Within G0W0@r2SCAN + r2SCAN relaxation energies, an interstitial cobalt atom in o-HfO2 in Pca21, #29 (remark: a lower state may be missing; less sure for a partly filled d or f shell; the host's gap may be too narrow; not converged with the cell's size; not checked against measurements) is found to have an E(−/3−) - E_VBM of 5.56 eV.